Calculated properties

crystal; space group; system; functional; remark; result; experimental value
double perovskite RuCoLa2O6(010) surface; -; 8.6 Å thick layer; PW91; -; "density of states N(E) averaged over approximately EF ± 0.2 eV 0.573 states/eV per atom; spin polarisation near the Fermi level -94.58 %; largest local spin magnetic moment μ_spin 2.518 μ_B"; -
rock salt lithium fluoride(110) surface; -; 15.6 Å thick layer; DFT (r2SCAN); -; ionisation energy 7.56 eV; LiF (Fm-3m): ionisation energy 12 eV (photoemission threshold, Eg + Ea)
InGaSSe; R3m; sheet, 3 layers; PBE0; doubtful; CBM depth below vacuum 3.39 eV; -
monoclinic AlBN2; Cm; substitutional Cd on the Al site (Cd_{Al}), 12.5% Cd doping; DFT-PBE; -; "cell parameter a 5.915 angstrom; lattice parameter b 2.698 angstrom; cell length c 4.914 angstrom; mean dopant-site bond length (CN = 4) 2.195 angstrom; change in average atomic volume 4.068 %"; -
trigonal LiNa2F3; P-3m1; neutral Li vacancy (V_{Li}), 24-atom cell, chemical potentials of the pure elements; DFT-PBE; -; defect formation energy 6.49 eV; -
orthorhombic Ru2TiWO8; Cmm2; substitutional F on the O site (F_{O}) (site 1 of 4), 3.12% F doping; DFT-PBE; doubtful: the average over energy may be far from the value at the Fermi level itself, and can even change the other way; density of states N(E) averaged over approximately EF ± 0.4 eV 0.372 states/eV per atom; -
trigonal AlIn2NP2(11-20) surface; P3m1; 7.7 Å thick layer; RPBE; doubtful: it includes the strain energy of another functional's geometry; surface energy γ 0.48 J m⁻²; -
rhombohedral In2PSb(11-20) surface; R3m; 6.6 Å thick layer; DFT-PBEsol; -; ionisation energy 4.87 eV; -